NbBiO4 (No. 15)
functional: r2SCAN meta-GGA
shear modulus of elasticity: 50 GPa
modulus of elasticity: 134 GPa